Computed values

Calculations on RbFe2P2 (space group I4/mmm, #139) with r2SCAN+rVV10 yield a highest magnetic moment on any atom of 2.44 μB, a magnetization of 0.00 T, an abs(P(EF)) of 0.0 % and an energy of the lowest non-ferromagnetic order relative to the ferromagnetic state of -211 meV per magnetic atom.
Calculations on RbK2FeF6 (space group Fm-3m, #225) with r2SCAN+U (remark: the magnetic order is undecided) yield a highest magnetic moment on any atom of 4.09 μB, a magnetization of 0.32 T and an energy of the lowest non-ferromagnetic order relative to the ferromagnetic state of 0.0 meV per magnetic atom.
Calculations on BaCrI4 (space group I4/mcm) with DFT-PBE yield a highest magnetic moment on any atom of 3.64 μB, a magnetization of 0.00 T and an energy of the lowest non-ferromagnetic order relative to the ferromagnetic state of -8.7 meV per magnetic atom.
Calculations on BaFeF4 (space group Cmc2_1, #36) with r2SCAN+U yield a highest magnetic moment on any atom of 3.42 μB, a magnetization of 0.00 T and an energy of the lowest non-ferromagnetic order relative to the ferromagnetic state of -19 meV per magnetic atom. As measured, BaFeF4 (Cmc21) has an ordered moment of 4.1 μB (for Fe, 4.2 K).
With r2SCAN+U, we obtain for K2Co3O5 (space group Pmmn) (remark: the magnetic order is undecided) a highest magnetic moment on any atom of 2.73 μB, a magnetization of 0.00 T and an energy of the lowest non-ferromagnetic order relative to the ferromagnetic state of -194 meV per magnetic atom.
With DFT-r2SCAN, we obtain for chromous sulfide (space group R3m, #160) a highest magnetic moment on any atom of 3.12 μB, a magnetization of 0.00 T, an abs(P(EF)) of 0.0 % and an energy of the lowest non-ferromagnetic order relative to the ferromagnetic state of -170.5 meV per magnetic atom. In experiments on CrS (monoclinic, C2/c), the ordered moment is 3.4 μB (for Cr, neutron diffraction).
Calculations on GdNi2Si (space group Cmcm, #63) with DFT-r2SCAN (remark: the magnetic order is undecided) yield a highest magnetic moment on any atom of 7.07 μB, a magnetization of 1.34 T, an abs(P(EF)) of 11 % and an energy of the lowest non-ferromagnetic order relative to the ferromagnetic state of 0.0 meV per magnetic atom.
Calculations on MnCr4VS8 (space group Pm) with DFT-r2SCAN (remark: the magnetic order is undecided) yield a highest magnetic moment on any atom of 4.16 μB, a magnetization of 0.00 T and an abs(P(EF)) of 0.0 %.